Computed values

1. tetragonal Sr2SeS (P4/nmm, no. 129): r2SCAN+rVV10 electric field gradient (EFG) Vzz at selenium nuclei 1.16 ×10²¹ V/m², Se quadrupolar asymmetry parameter ηQ 0.00, electric field gradient (EFG) Vzz at sulfur nuclei -0.63 ×10²¹ V/m², S quadrupolar asymmetry parameter ηQ 0.00, modulus of the sulfur nuclear quadrupole coupling e²Qq/h 1.06 MHz, max. NQR freq. (S) 0.532 MHz
2. tetragonal La2CuZn4Al3 (P-4m2, no. 115): r²SCAN modulus of the copper nuclear quadrupole coupling e²Qq/h 1.94 MHz, max. NQR freq. (Cu) 0.969 MHz
3. LiPbMnCl6 (P-31c): r2SCAN+U electric field gradient (EFG) Vzz at lithium nuclei 0.00 ×10²¹ V/m², electric field gradient (EFG) Vzz at lead nuclei -2.33 ×10²¹ V/m², Pb quadrupolar asymmetry parameter ηQ 0.00, electric field gradient (EFG) Vzz at manganese nuclei -0.11 ×10²¹ V/m², Mn quadrupolar asymmetry parameter ηQ 0.00, modulus of the manganese nuclear quadrupole coupling e²Qq/h 0.865 MHz
4. CsSn2Cl5 (I4/mcm): r2SCAN+rVV10 shifted to the HSE06 gap direct absorption onset at α = 1 μm⁻¹ 3.93 eV, calculated absorption threshold measured from the band-gap energy 0.10 eV, direct absorption onset at α = 10 μm⁻¹ 4.02 eV, optical absorption coefficient for vertical transitions at a wavelength of 589 nm 0.00 per μm, maximum theoretical PV efficiency for a 0.5-micrometer-thick absorber (direct absorption only) 0.1 %
5. Cd3AsI2Br (Pm): r2SCAN+rVV10 shifted to the HSE06 gap calculated absorption threshold measured from the band-gap energy 0.11 eV, direct absorption onset at α = 10 μm⁻¹ 2.97 eV, optical absorption coefficient for vertical transitions at a wavelength of 589 nm 1.9 per μm, maximum theoretical PV efficiency for a 0.5-micrometer-thick absorber (direct absorption only) 22.1 %
6. CuCrF5 (C2/m): r2SCAN+U minimum Cu–F interatomic distance 1.87 Å, minimum Cr–F interatomic distance 1.89 Å
7. Os2MnAl (Fm-3m): r²SCAN size of the spin moment per manganese atom with spin-orbit interaction included 2.75 Bohr magnetons
8. rhombohedral LaAsO3 (R3m, no. 160): r²SCAN minimum As–O interatomic distance 1.79 Å, minimum La–O interatomic distance 2.34 Å
9. monoclinic Mg2Fe3O8 (C2/m, no. 12): r2SCAN+U magnetic moment 0.2 μB per atom
10. monoclinic Na2Sn3Br8 (C2/m, no. 12): r2SCAN+rVV10 shifted to the HSE06 gap direct absorption onset at α = 1 μm⁻¹ 3.23 eV, calculated absorption threshold measured from the band-gap energy 0.11 eV, direct absorption onset at α = 10 μm⁻¹ 3.61 eV, optical absorption coefficient for vertical transitions at a wavelength of 589 nm 0.00 per μm, maximum theoretical PV efficiency for a 0.5-micrometer-thick absorber (direct absorption only) 2.6 %
11. orthorhombic Rb2PbSnO4 (Pmn2_1, no. 31): r2SCAN + spin-orbit coupling spin-splitting energy ΔE (VB) 5 meV, CB spin splitting 69 meV, spin-splitting parameter α of the conduction band 0.52 eV Å
12. tetragonal CsIn2Bi2 (I4/mmm, no. 139): r2SCAN+rVV10 ρλ product along the least favorable axis 466 ×10⁻¹⁶ Ω m²
13. monoclinic Ba2Ca3Si4 (C2/m, no. 12): r²SCAN bare plasma frequency ωpl 1.22 eV, Fermi-surface rms average of vF 2.39 ×10⁵ m/s, interconnect figure of merit ρλ 83.3 ×10⁻¹⁶ Ω m², smallest intraband plasma frequency 0.64 eV, largest principal value of ωp 1.80 eV, ρ0λ along the best axis 39.1 ×10⁻¹⁶ Ω m²
14. ZrCu4In (F-43m): r²SCAN E_f -0.2 eV atom⁻¹
15. CsPa2Br8 (P-1): r2SCAN+rVV10 size of the spin moment per protactinium atom with spin-orbit interaction included 1.12 Bohr magnetons, total ms (with SOC) 2.89 μB per formula unit
16. triclinic NaCaFe2Cl8 (P-1, no. 2): r2SCAN+U+rVV10 magnetic moment 0.0 μB per atom
17. cubic Ag7Zn (Fm-3m, no. 225): r²SCAN Ag–Ag nearest-neighbor distance 2.88 Å, minimum Ag–Zn interatomic distance 2.88 Å
18. tetragonal La2MgAs2 (P4/mbm, no. 127): r2SCAN+rVV10 calculated band gap 0.0 eV
19. monoclinic Ba2ThZrS6 (P2_1/c, no. 14): r2SCAN+rVV10 3p orbital population per S atom (occupied states) 4.9, centre of gravity of the occupied S 3p states with respect to the top of the valence band -1.46 eV
20. monoclinic Sn6SbAs2Te3 (C2/m, no. 12): r2SCAN+rVV10 calculated band gap 0.0 eV
21. orthorhombic Ba2NiF6 (Cmce, no. 64): r2SCAN+U hole effective mass along [001] 19 m_e, m*h,b 20 m_e
22. Sr3Pd7Al2 (R-3m): r²SCAN average QTAIM atomic volume of Sr 18.5 Å3, average QTAIM atomic volume of Pd 23.4 Å3, average QTAIM atomic volume of Al 7.4 Å3
23. monoclinic USe2Br2 (C2/m, no. 12): r2SCAN+rVV10 avg. Bader charge (U) 2.05 e, avg. Bader charge (Se) -0.42 e, avg. Bader charge (Br) -0.60 e
24. monoclinic Nd3Pd5Sn5 (C2/m, no. 12): r²SCAN minimum Pd–Sn interatomic distance 2.68 Å, minimum Nd–Pd interatomic distance 2.90 Å